DFT results

Q: What does DFT (r2SCAN) give for the (110) surface of Mg2NF (I41/amd) (8.9 Å film)?
A: The surface energy is 2.30 J/m2.

Task: estimate the hybrid DFT (HSE06) result for the (10-10) surface of ScZrIn (P63/mmc) (4.3 Å film) (remark: doubtful: it includes the strain energy of another functional's geometry).
Answer: surface energy 1.47 J/m2

Q: What does vdW-DF2 give for the trigonal CaY₂Te₃ (11-20) surface (P-3m1) (6.5 Å thin film) (remark: doubtful: it includes the strain energy of another functional's geometry)?
A: The surface energy is 0.66 J/m2.

Task: estimate the DFT (LDA) result for the rock-salt KBr (001) surface (Fm-3m) (9.8 Å thin film) (remark: doubtful: it includes the strain energy of another functional's geometry).
Answer: surface energy 0.17 J/m2